Computed values

* isolated Rh adatom on the bare GaN(10-10) surface: transition-state theory on HSE06//r2SCAN+rVV10 with r2SCAN+rVV10's prefactor (remark: the same calculation in r2SCAN+rVV10 missed its lab check on barriers; only a scale, as the barrier is under 3 kT) single-path hopping rate in the most favorable direction at 25 °C 9.1e+11 s⁻¹, single-path hopping rate in the most favorable direction at 100 °C 1e+12 s⁻¹, single-path hopping rate in the most favorable direction at 250 °C 1.2e+12 s⁻¹, single-path hopping rate in the most favorable direction at 400 °C 1.3e+12 s⁻¹
* a-InGaO (In:Ga = 1:2), Ga atom (bonded to 5 O; 3.77 Å from the defect) at an O vacancy holding one H (charge +1; as H on metal; the missing O was bonded to 4 Ga; nearest metals Ga at 1.8 Å, Ga at 2.0 Å, Ga at 2.2 Å, Ga at 2.2 Å and Ga at 3.3 Å): HSE06 on r2SCAN geometries (remark: such values missed their lab check; a learned potential made the glass) gallium-71 quadrupolar coupling C_Q -14.8 MHz
* the reaction acac* + NH3* → Hacac* + NH2* on Mo(111), Hacac: acetylacetone (enol), acac: acetylacetonate: harmonic transition-state theory on rev-vdW-DF2 (remark: this method missed its lab check on barriers) log10 of the forward rate constant in site⁻¹ s⁻¹ at 200 °C and unit coverages 1.3, log10 of the forward rate constant in site⁻¹ s⁻¹ at 300 °C and unit coverages 3.1, log10 of the forward rate constant in site⁻¹ s⁻¹ at 400 °C and unit coverages 4.4, log₁₀(k_−1/s⁻¹), reverse step, per site with θ = 1 for each reacting adsorbate, T = 300 °C 7.3
* amorphous multicomponent oxide with In, Ga and Zn cations in a mole ratio of 5:1:3, Zn atom (bonded to 4 O; 3.24 Å from the defect) at an O vacancy holding two H (charge 0; as two H on metals; the missing O was bonded to 2 In and 1 Zn; nearest metals In at 2.1 Å, In at 2.1 Å, Zn at 2.2 Å, In at 3.2 Å and Zn at 3.2 Å): HSE06 on r2SCAN geometries (remark: such values missed their lab check; a learned potential made the glass) ⁶⁷Zn quadrupolar coupling constant C_Q -20.9 MHz
* amorphous SiO2 with 4.1 OH/nm², reaction O-[C4H12NSi]* + MoOCl4 → O-MoCl4(O[C4H12NSi])* at a full inhibitor layer of bis(dimethylamino)dimethylsilane (bound by SiMe2(NMe2)2 + H* → SiC4H12N* + C2H7N; 2.1 per nm²), less one molecule per cell,, 1.45 nm² supercell: optB88-vdW//r2SCAN+rVV10 (remark: not checked against measurements; one patch of a glass that a learned potential made; the reference layer relaxed to a lower form; the slab has a lower form) transition-state energy relative to the separated reactants 1.36 eV, ΔE, separated reactants → adsorbed products -0.08 eV
* amorphous multicomponent oxide with In, Ga and Zn cations in a mole ratio of 1:3:6, O atom (bonded to 2 In and 1 Ga at 1.84 to 2.20 Å), melt-quench model no. 3, without defects: r2SCAN (remark: such values missed their lab check; a learned potential made the glass) ¹⁷O quadrupole coupling constant (C_Q) 5.41 MHz, asymmetry parameter of the nuclear quadrupole interaction 0.51
* a-SiC:H (42 at.% H, Si40C44H60), reaction Si-Si + HCl → Si-Cl + H-Si of one molecule with one Si-Si bond, for the bond with the lowest-energy transition state found: PBE0-D3(BJ) on r2SCAN+rVV10 geometries (remark: barely checked against measurements; the glass is a bond-switching model; probably about 0.2 eV too low, to judge by coupled cluster on molecules) activation energy relative to the molecule's lowest-energy state next to the bond 0.66 eV
* shorted MIM capacitor with a wurtzite Al0.67Sc0.33N(0001) dielectric and Pt(111) electrodes, 8 cation planes thick, ordered alloy with zigzag chains of the rarer cation, fcc Pt strained to fit the film, abrupt single-domain model, with 1/3 N removed for each outermost cation at its top interface, polarized away from the top interface, at the interface that the polarization points toward: r2SCAN+rVV10 (remark: not checked against measurements) distance along the interface normal from the film's last cations to the 1st electrode layer 2.41 Å, corrugation of the electrode plane nearest the film 0.08 Å, net Bader charge on the half of the electrode adjacent to the interface -5.35 e/nm², mean Bader charge q_Bader of the film's outermost N -2.18 e, maximum vertical offset Δz of the film's N from its outermost cations (positive toward the electrode) -0.48 Å
* an extra K atom in amorphous Na2Si2O5, Fermi level at mid-gap: r2SCAN (remark: not checked against measurements; a learned potential made the glass) most stable charge state 1 e
* bare cubic TaN(100), distorted, Si atom (in H4NSi2; bonded to 3 H and N) of reacted trisilylamine (split into SiH2 (on N and Ta), 3 × H (on Ta) and H4NSi2 (on N and Ta)), coverage 0.65 per nm²: r2SCAN ΔSCF on r2SCAN+rVV10 geometries (remark: not checked against measurements; the thin slab distorts; the surface is metastable, as it has a lower form; the slab is probably too thin, so it may be 0.4 eV off; other products may be lower) Si 2p3/2 binding energy plus the adsorbate-free surface's work function, minus the 2p3/2 binding energy of Si bonded to 3 H and N in gaseous SiH3(NSi2H6) -2.43 eV, initial-state part of the Si 2p3/2 shift (relative to Si bonded to 3 H and N in gaseous SiH3(NSi2H6), after adding the adsorbate-free surface's work function) -0.06 eV, final-state (screening) part of the Si 2p3/2 shift (relative to Si bonded to 3 H and N in gaseous SiH3(NSi2H6), after adding the adsorbate-free surface's work function) -2.37 eV
* boron-doped AlN, hexagonal BN-like polymorph with planarity enforced, 8.33% cation-site doping, epitaxially strained to the (0001) plane of the wurtzite phase at -3% biaxial strain, single Al44B4N48 SQS: PBEsol (remark: not checked against measurements) ΔE vs. wurtzite film 568.9 meV per formula unit
* rhombohedral yttrium oxyfluoride, C_i: r2SCAN d_NN(C–O) at q = +4 1.28 Å, d_NN(C–O) at q = +2 1.34 Å, d_NN(C–O) at q = +1 1.43 Å, d_NN(C–O) at q = 0 1.52 Å
* tetragonal BaTiO3 (P4mm), Ni on Ba's site, with the pure elements as reservoirs: rev-vdW-DF2 with HSE06 band edges (remark: the perfect host is probably unstable at 0 K; not checked against measurements) formation energy with the Fermi level at midgap 6.34 eV, favored charge state for the Fermi level at the gap center 0.00 e
* monoclinic hafnium oxide, Va_O, charge -1, spin 1/2, on the O site with 4 Hf at a mean 2.20 Å, about C1 symmetry, nucleus: O with 3 Hf at 2.02 to 2.10 Å, 2.08 Å from the atom with the most spin: DD-PBE0 on HSE06 geometries ¹⁷O Fermi contact term -3.63 MHz, A_dip(¹⁷O) (A∥ = A_iso + 2A_dip) -3.04 MHz, e²qQ/h for ¹⁷O 1.00 MHz, integrated spin magnetization in the atom's Voronoi volume 0.050 electrons
* Ta2N (P-31m), H migration by the interstitial mechanism, at the highest saddle for diffusion within the (001) plane, H next to 3 Ta and 1 N: r2SCAN minimum H-Ta distance 1.81 Å, minimum H-N distance 2.27 Å, shortest distance from H to any Ta site of the undistorted host lattice 1.67 Å, jump length λ of the hydrogen atom 1.78 Å
* loss of one F atom from adsorbed SiF4 to the Si/Ti-terminated Ti5Si3(0001) surface, leaving SiF3* and F*: rev-vdW-DF2 (remark: not checked against measurements; the program warned about an electronic state) surface reaction energy ΔE, each adsorbate in its own cell -1.48 eV
* CCN* dissociation to CN* and C* over Si-terminated tetragonal MoSi2 (112): harmonic transition-state theory on r2SCAN+rVV10//rev-vdW-DF2 (remark: the same calculation in rev-vdW-DF2 missed its lab check on barriers; the surface itself rearranges) log₁₀(k_−1/s⁻¹), reverse step, per site with θ = 1 for each reacting adsorbate, T = 300 °C 4.4
* F⁻ formation from gaseous TiH2F by electron-induced ion-pair dissociation, leaving a rearranged TiH2⁺ fragment: B2GP-PLYP-D3(BJ)//ωB97X-D3(BJ) (remark: not checked against measurements) 0 K thermochemical limit for the reaction 9.78 eV
* clean (100) surface of MgO, W atom (bonded to 6 F, and to O of the surface) of intact adsorbed WF6, surface concentration Γ = 0.71 nm⁻²: r2SCAN+rVV10 (remark: a bond of the surface opens) min. W-F bond distance 1.86 Å, maximum W–F bond length 1.93 Å, bond length between adsorbate W and surface O 1.94 Å, z − z(top heavy atom of the adsorbate-free surface) 2.4 Å
* amorphous multicomponent oxide with In, Ga and Zn cations in a mole ratio of 1:1:2, Ga atom (bonded to 5 O; 2.94 Å from the defect) at interstitial H (charge -1; as a hydroxyl; nearest metals Zn at 2.3 Å, Zn at 2.4 Å, In at 2.5 Å, Ga at 2.6 Å and Ga at 2.8 Å): r2SCAN (remark: not checked against measurements; a learned potential made the glass; it may ionize in a larger cell; metals trap two of the electrons, and in HSE06 such forms are almost never as stable as charge +1; without the cell's charged background, about 0.2 eV higher per unit of positive charge; with the core hole its sign may differ) initial-state Ga 1s core-level binding energy shift relative to the Ga average in the defect-free film 0.28 eV, Ga 1s binding energy shift in the initial-state approximation, relative to the same atom without the defect -0.17 eV
* free-standing (101)-cut membrane of rutile-structured TiO2 (P42/mnm) comprising 6 cationic layers, 2×1 periodicity, 2 × (oxygen exchanged for NH) on each of the two faces per 50 Å² cell: LDA on r2SCAN+rVV10 geometries (remark: not checked against measurements; sensitive to the arrangement of H) magnitude of the vacuum-level offset between the two faces 0.01 eV
* reaction TiCpCl* → TiCl* + (Cp)* on N/Ti-terminated TiN(100): harmonic transition-state theory on RPBE//rev-vdW-DF2 log10 k_fwd (s⁻¹) at 200 °C -8.7, log10 k_fwd (s⁻¹) at 300 °C -4.7, log10 k_fwd (s⁻¹) at 400 °C -1.9, log₁₀(k_−1/s⁻¹), reverse step, per site with θ = 1 for each reacting adsorbate, T = 300 °C 11.8
* Si3N4 (amorphous, 4.3 NH2 + 4.3 NH per nm²), intact adsorbed SiH2I2, surface concentration Γ = 0.86 nm⁻²: r2SCAN on r2SCAN+rVV10 geometries (remark: one small patch, and a learned potential made the glass; the surface is metastable, as it has a lower form; partly dissociated, with a bond stretched by over 18%) adsorbate-induced vacuum level shift relative to the adsorbate-free surface 1.73 eV
* surface reaction Al(CH3)3Cl(ads) + TaCl4(ads) → Al(CH3)2Cl(ads) + Ta(CH3)Cl4(ads) on Al-terminated Al3Ta(110): harmonic transition-state theory on rev-vdW-DF2 (remark: this method missed its lab check on barriers) log₁₀(k_−1/s⁻¹), reverse step, per site with θ = 1 for each reacting adsorbate, T = 300 °C 3.0